Computed values

We ran r²SCAN on Hf4FeAl in P4/mcc and found that its L* (CIELAB colour) is 75, its redness (a*) is 1, its yellowness (b*) is 2 and its C*<sub>ab</sub> is 3.

We ran r²SCAN on LiNb2B6 in P6/mmm and found that its L* (CIELAB colour) is 78, its redness (a*) is 2, its yellowness (b*) is 3 and its C*<sub>ab</sub> is 4.

We ran r²SCAN on hexagonal Hf<sub>4</sub>C<sub>2</sub>SeS in P-6m2 and found that its L* (CIELAB colour) is 75, its redness (a*) is 2, its yellowness (b*) is 11 and its C*<sub>ab</sub> is 11.

When tetragonal La<sub>2</sub>HfIr<sub>4</sub>Ge<sub>3</sub> in P-4m2 is calculated with r²SCAN, the L* (CIELAB colour) is 71, the redness (a*) is 2, the yellowness (b*) is -3 and the C*<sub>ab</sub> is 4.